With r2SCAN+rVV10, we obtain for Hg₂I₆Pt in P1̄, triclinic a volume of 37.1 A^3/atom.
With DFT-r2SCAN, we obtain for Hf₂O₉P₂ in I4/m, tetragonal a volume of 20.4 A^3/atom.
Calculations on HfMo in P4/nmm, tetragonal with DFT-PBE yield a volume of 18.7 A^3/atom.
With DFT-PBE, we obtain for YCu3S3 in R-3 a volume of 17.7 A^3/atom.